{"formula": "LaRhPdP2", "sg": "P4/nmm", "case": "(100) surface, 8.4 Å film", "xc": "r²SCAN+SOC", "surface energy γ [J/m2]": 1.23}
{"formula": "Al₃Cu₂", "sg": "No. 164", "xc": "HSE06", "DOS within ~0.4 eV of EF [states/eV per atom]": 0.218}
{"formula": "TaW2S5Se", "sg": "Cm", "xc": "rVV10", "bulk modulus B0 [GPa]": 56}
{"formula": "Bi₂Ge₃O₉", "sg": "No. 176", "case": "P-for-O substitution (next to 1 Ge), 1/18 substitution", "xc": "r²SCAN", "M_tot per cell [μ_B]": 1, "largest single-site spin moment (m_max) [μ_B]": 0.421}
{"formula": "TiZrAs", "sg": "No. 139", "xc": "PBEsol", "DOS within ~0.4 eV of EF [states/eV per atom]": 0.602, "G_Hill [GPa]": 77.18, "E_VRH [GPa]": 197.4, "elastic constant C11 [GPa]": 216.2, "elastic constant C12 [GPa]": 132.8, "elastic constant C13 [GPa]": 90.87}
{"formula": "Sc₄N₂Se₃", "sg": "No. 12", "xc": "HSE06", "a-axis length [Å]": 12.51, "b-axis length [Å]": 3.681, "lattice parameter c [Å]": 9.560, "mass per unit volume [g/cm^3]": 4.318, "average nearest-neighbor distance ⟨dNN⟩ [Å]": 2.230, "angle between the a and c axes of the conventional cell [degrees]": 129.0}
{"formula": "Ga₄Au₂ReMn", "sg": "No. 12", "xc": "MACE-MPA-0 (machine-learned potential)", "formation energy from the elements [eV atom⁻¹]": -0.06}
{"formula": "CuBS₂", "sg": "No. 122", "case": "Ni-for-Cu substitution, 1/8 substitution", "xc": "MACE-MPA-0 (machine-learned potential)", "ΔE_sub [eV]": 0.23}